Calculated properties

Compound & Symmetry & Method & Formation energy from the elements [eV/atom] \\
\hline
Y2Te5 & Cmcm & DFT-PBEsol & -1.08 \\
rhombohedral Hf$_{4}$MoC$_{3}$N$_{2}$ & R$\bar{3}$m, no. 166 & DFT (r2SCAN) & -1.25 \\